hybrid DFT (HSE06) run on Ag16Be8Ge7TeO32 [C2] finished: energy of formation = -1.32 eV per atom
DFT (r2SCAN) run on RuTa2O6 [P4_2/mnm] finished: energy of formation = -2.52 eV per atom